DFT results

## Ge1 In2 O7 Si1 (Cm)
DFT (PBEsol) results
remark: doubtful
harmonic average of the effective mass of holes over crystal directions: 2.289 m₀

## MoVC2 (R-3m)
SCAN results
volume: 9.6 Å3/atom

## As1 Ga3 P2 (P3m1)
revPBE+D3(BJ) results
formation energy from the elements: -0.34 eV atom⁻¹

## Bi1 Sb1 Te3, two-dimensional crystal, both in-plane lattice constants changed by +0.75%
HSE06@PBE results
electron affinity χ: 4.21 eV